{"compound": "Sn2NBr", "system": "nanosheet, in-plane uniaxial ε = +1.6%, ⊥ shortest lattice translation", "method": "r2SCAN meta-GGA", "valence band maximum below the vacuum level [eV]": 5.57}
{"compound": "Ge2Sc2S5", "system": "sheet", "method": "HSE06 hybrid DFT", "valence band maximum below the vacuum level [eV]": 6.33}
{"compound": "bismuth selenide", "system": "nanosheet", "method": "rSCAN", "valence band maximum below the vacuum level [eV]": 5.92}
{"compound": "ZrSSe", "system": "nanosheet", "method": "DFT (PBE)", "remark": "doubtful", "valence band maximum below the vacuum level [eV]": 5.79}
{"compound": "SnSb2Te4", "system": "nanosheet", "method": "HSE06 hybrid DFT", "valence band maximum below the vacuum level [eV]": 5.10}
{"compound": "molybdenum disulfide", "system": "nanosheet, both in-plane lattice constants changed by +1.5%", "method": "DFT (PBE)", "valence band maximum below the vacuum level [eV]": 5.84}
{"compound": "tungsten ditelluride", "system": "nanosheet, both in-plane lattice constants changed by +3%", "method": "r2SCAN meta-GGA", "valence band maximum below the vacuum level [eV]": 5.02}
{"compound": "Pt4SeS7", "system": "sheet, +0.5% biaxial strain in its plane", "method": "DFT (PBE)", "remark": "doubtful", "valence band maximum below the vacuum level [eV]": 6.32}
{"compound": "SnPtS4", "system": "nanosheet, uniaxial Δa/a_0 = +2%, with a the shortest lattice vector", "method": "r2SCAN meta-GGA", "valence band maximum below the vacuum level [eV]": 6.50}
{"compound": "germanium phosphide", "system": "nanosheet", "method": "SCAN", "valence band maximum below the vacuum level [eV]": 5.84}
{"compound": "WMoS4", "system": "nanosheet, both in-plane lattice constants changed by +0.75%", "method": "DFT (PBEsol)", "valence band maximum below the vacuum level [eV]": 5.90}
{"compound": "WSeTe", "system": "nanosheet, both in-plane lattice constants changed by +2.4%", "method": "DFT-LDA", "remark": "doubtful", "valence band maximum below the vacuum level [eV]": 5.63}
{"compound": "HgZnCl4", "system": "sheet", "method": "DFT (PBE)", "valence band maximum below the vacuum level [eV]": 7.45}
{"compound": "WS2", "system": "sheet, -0.75% biaxial strain in its plane", "method": "r2SCAN meta-GGA", "valence band maximum below the vacuum level [eV]": 5.92}
{"compound": "HfS2", "system": "sheet, +4% uniaxial strain along a shortest lattice vector", "method": "DFT-LDA", "valence band maximum below the vacuum level [eV]": 6.62}
{"compound": "GeSb2S4", "system": "nanosheet, both in-plane lattice constants changed by +1%", "method": "SCAN", "remark": "doubtful", "valence band maximum below the vacuum level [eV]": 6.29}
{"compound": "NbWReS6", "system": "nanosheet, in-plane uniaxial ε = +1%, ⊥ shortest lattice translation, other dimensions kept constant", "method": "DFT-LDA", "valence band maximum below the vacuum level [eV]": 5.96}
{"compound": "ScSbSeTe2", "system": "nanosheet, uniaxial Δa/a_0 = +1%, with a the shortest lattice vector", "method": "HSE06 hybrid DFT", "remark": "doubtful: the k-points may have missed a band edge, or a crossing of bands", "valence band maximum below the vacuum level [eV]": 6.26}
{"compound": "Ge2SeTe", "system": "sheet", "method": "rev-vdW-DF2", "valence band maximum below the vacuum level [eV]": 4.47}
{"compound": "NaBiCl4", "system": "sheet, +4% biaxial strain in its plane", "method": "PBEsol+D3", "valence band maximum below the vacuum level [eV]": 7.43}
{"compound": "WSTe", "system": "sheet", "method": "DFT (PBE)", "remark": "doubtful", "valence band maximum below the vacuum level [eV]": 4.29}
{"compound": "CrFeBr6", "system": "sheet, +0.8% biaxial strain in its plane", "method": "rSCAN", "remark": "not the ground state", "valence band maximum below the vacuum level [eV]": 7.07}
{"compound": "germanium selenide", "system": "nanosheet, uniaxial Δa/a_0 = +1.6%, with a the shortest lattice vector", "method": "DFT (PBEsol)", "valence band maximum below the vacuum level [eV]": 4.41}
{"compound": "HfSnSeS3", "system": "nanosheet, in-plane uniaxial ε = +0.8%, ⊥ shortest lattice translation", "method": "DFT (PBE)", "valence band maximum below the vacuum level [eV]": 6.48}